Calculated properties

| formula | space group | case | functional | remark | complex binding energy (C_{O}⁶⁺ + Y_{Hf}⁻ → (C_{O}-Y_{Hf})⁵⁺, energy cost of separating the pair) [eV] |
|---|---|---|---|---|---|
| monoclinic hafnium dioxide | P2_1/c | carbon-yttrium pair (C_{O}–Y_{Hf}) | hybrid DFT (HSE06) | C_O–Y_Hf(+5) has rearranged away from the named sites; C_O–Y_Hf(+5) may not be converged; the host may rearrange around C_O(+6); C_O(+6) may not be converged | 1.55 |